First-principles data

compound	system	functional	remark	isotropic ⁸⁹Y hyperfine coupling a [MHz]	axial ⁸⁹Y hyperfine coupling b (A∥ = a + 2b) [MHz]
cubic yttrium oxide	vacancy-hafnium pair (V_Y–Hf_Y), charge -1, spin 1/2, on the Y site with 6 O at a mean 2.28 Å and the Y site with 6 O at a mean 2.28 Å, about C1 symmetry, nucleus: Y with 6 O at 2.23 to 2.32 Å, 2.3 Å from the atom with the most spin	PBEsol on HSE06 geometries	this charge is never the stable one; the isotropic part lacks core polarization	5.42	-0.43